Simulation summary

Compound	Symmetry	System	Method	Remark	Result
Cs$_2$O(11$\bar{2}$0) surface	R$\bar{3}$m, no. 166	t$_{film}$ = 10.6 Å	r²SCAN	-	ionization potential 2.01 eV
BiGaTa2Se8	P2	sheet, 1 layer	optB88-vdW	doubtful: it includes the strain energy of another functional's geometry	formation energy -0.45 eV per atom